First-principles data

Compound; Symmetry; Case; Method; Result
TiPt4Pd3Si8; Pm; -; PBEsol; density of states within about 0.4 eV of the Fermi level 0.379 states/eV per atom
Be2Zn5Hg3Te10; Pm, monoclinic; -; PET-OMAD-S (machine-learned potential); energy of formation -0.28 eV/atom
Ni2InSn2; Pmmn, orthorhombic; (100) surface plane, film 4.4 angstroms in thickness; HSE06; work function 4.35 eV
TaV2Ru; F-43m; (110) surface, 4.3 Å film; PBEsol; work function 4.54 eV
PtSiS; Pca21, orthorhombic; (100) surface plane, film 11.5 angstroms in thickness; PBEsol; "mean distance to the nearest neighbour 2.232 Å; distance between the film's outermost nuclei 10.13 Å; shortest distance between two atoms 2.168 Å"
MgRh4Zn2In; P4/mmm, tetragonal; Au on the Mg site (Au_Mg), 1 of 4 replaced; PBEsol; substitution energy 1.38 eV
MgYPd4Sn2; R-3m; (11-20) surface, 9.2 Å film; r2SCAN; "mean distance to the nearest neighbour 2.740 Å; distance between the film's outermost nuclei 7.127 Å; shortest distance between two atoms 2.680 Å"
Ag3SiTe4; I-42m, tetragonal; (100) surface plane, film 15.4 angstroms in thickness; r2SCAN; density of states within about 0.2 eV of the Fermi level 0.401 states/eV per atom
Ba4SrAu2O8; I4/mmm, tetragonal; neutral Ba vacancy (V_Ba), supercell size: 60 atoms; r2SCAN; "mean outward shift of the defect site's first shell of neighbours -0.029 Å; largest shift of a host atom 2.877 Å"
RhPt3In; Cmcm, orthorhombic; (001) surface plane, film 5.9 angstroms in thickness; MACE-MPA-0 (machine-learned potential); surface energy 1.67 J/m2
CrSnO2; P63/mmc; neutral Sn vacancy, 32-atom cell, from the pure elements; r2SCAN; defect formation energy 0.46 eV
Y2FeC2; C2/m, monoclinic; (001) surface plane, film 11.3 angstroms in thickness; PBEsol; net moment 0.24 μB/atom